DFT results

Br₄CdCl₂Ge, 2D slab
functional: PBE
conduction-band effective mass: 1.88 m₀

(1 0 0)-oriented rutile tin dioxide surface, 9.5 Å film
functional: HSE06@PBE
E_vac − E_CBM: 6.3 eV
observed: SnO2 (P42/mnm): electron affinity 4.45 eV

L11 PtCu (space group R-3m), (10-10) surface, 5.5 Å film
functional: r2SCAN
N(E) within ~0.2 eV of EF: 0.783 states/eV per atom

FeSi-type chromium monosilicide
functional: PBE
total magnetic moment per atom: 0.2 μB/atom

AsIRh (space group P3m1)
functional: PBE+D3(BJ)
lowest q = 0 optical phonon frequency ν_opt (minus sign if imaginary): 98.22 1/cm

Zn2SSe (space group Cm), (010) surface, 9.7 Å film
functional: LDA
calculated direct band gap: 2.463 eV

(11-20)-oriented ordered AlP₀.₂As₀.₆Sb₀.₂ surface (space group R3m), 6.1 Å film
functional: r2SCAN
mean distance to the closest neighbouring atom: 2.431 angstrom
vertical distance between the film's topmost and bottommost nuclei: 4.973 angstrom
shortest interatomic distance d_min: 2.314 angstrom

(1 1 0)-oriented Fe₂MnNi₃ surface (space group Pmmm), 6.1 Å film
functional: PBEsol
work function Φ: 4.9 eV

HfSSe, 2D slab
functional: HSE06@PBE
calculated band-gap energy: 1.6 eV

(11-20)-oriented BiNaSSe surface (space group R3m), 4.1 Å film
functional: HSE06@PBE
calculated band-gap energy: 2.9 eV

(0001)-oriented hexagonal sodium bismuthide surface (space group P6₃/mmc), 19.3 Å film
functional: PBEsol
E_vac − E_CBM: 2.8 eV

(11-20)-oriented ordered Ge₀.₇₅Si₀.₂₅ surface (space group R3m), 10.0 Å film, hydrogen-capped
functional: PBEsol
VBM depth below vacuum: 4.4 eV

ordered Hf₀.₅Zr₀.₅S₂ (space group C2/m), 2D slab, 1 layer
functional: LDA
E_vac − E_CBM: 5.6 eV

SeTaTe (space group P-6m2), Bi_Ta center (next to 6 Te), 1 in 8
functional: LDA
remark: doubtful: it includes the strain energy of another functional's geometry
ΔE_sub: 2.3 eV

ordered Li₂Se₀.₇₅S₀.₂₅ (space group Pm-3m)
functional: WC
calculated band-gap energy: 3.0 eV

(0 0 1)-oriented α-cristobalite silica surface (space group P4₁2₁2), 10.6 Å film
functional: LDA
surface energy σ: 2.3 J/m^2
observed: SiO2 (amorphous): mean surface energy 0.259 J/m² (296 K, surface in air, HF solution calorimetry)